DyPdSb [#186] by PBEsol, harmonic => Sb-sublattice mean force constant with the PBEsol functional 144 N/m
SnSO4 [Pnma] by r2SCAN+rVV10 => E_f -1.52 eV per atom; vs measured: formation enthalpy = -887 kJ/mol (298.15 K)
KBaRhAs2 [#63], temperature: 300 by Boltzmann equation in PET-OMAD, on a structure that the potential relaxed and DFT didn't => mean lattice thermal conductivity κL at 300 K (BTE, machine learning potential) 1.34 W/mK, lattice thermal conductivity along the most conductive direction at 300 K from the Boltzmann transport equation with a machine-learned potential 1.89 W/mK, phonon thermal conductivity κph in the direction where it is lowest, from the Boltzmann equation with an ML potential at 300 K 0.97 W/mK, ratio of maximum to minimum directional lattice thermal conductivity at 300 K from the Boltzmann transport equation with a machine learning interatomic potential 1.94, orientation-averaged phonon thermal conductivity at 300 K excluding phonon-isotope scattering (BTE with MLIP force constants) 1.34 W/mK, MLIP-predicted mean relative line width of the phonon modes at 300 K from the Peierls-Boltzmann equation 3.9 %
A15 Ta3Ge by r²SCAN => cell volume per atom 17.0 Å³/atom
bismuth selenochloride [#62] by HSE => calculated minimum direct band gap 2.19 eV
Ge2AsP3 [Pnma] by r2SCANh => calculated band gap 1.69 eV
(NO2)NO2Cl2F4 [#1] by PBE+D3 => net magnetic moment μ 0.00 μB/atom
Li2PdAu [#139] by phonons alone in r2SCAN, at 300 K => electron mean free path λ (300 K) 30.9 nm
CaSiN [#129] by r²SCAN => cell volume per atom 14.8 Å³/atom
pyrolusite (manganese dioxide) by r2SCAN+U => net magnetic moment μ 0.00 μB/atom
LaCuGa [P-6m2] by r²SCAN => net magnetic moment μ 0.00 μB/atom
LiOsB [#129] by r2SCAN+rVV10 => planar-surface αs 61 %, plasmonic FOM (−Re ε/Im ε) at 633 nm 0.00, reflectivity at 633 nm 22 %, visible light transmittance of a film 10 nm thick 53 %, polarised reflectance contrast ΔR at 633 nm 12 points, intermediate principal plasma energy normalized to the largest 1
NbPtSn [F-43m] by r²SCAN => width of the spectral range with hyperbolic behavior 0.00 eV, metric chroma (C*) 8, L* 76, a* -1, b* value -8, lowest of the three principal plasma energies 2.45 eV
LiAc2O2(PO4) [#13] by r2SCAN+rVV10 => net magnetic moment μ 0.00 μB/atom
KHgAs [#194] by r2SCAN+rVV10 => ρ_calc 6.02 g/cm3, E_hull (compound itself excluded from the hull) -40 meV/atom, E_coh 2.03 eV per atom, total DOS at the Fermi energy 0.03 per eV per atom
PbGeBr2Cl2 [P21/m] by rev-vdW-DF2 => cell volume per atom 28.7 Å³/atom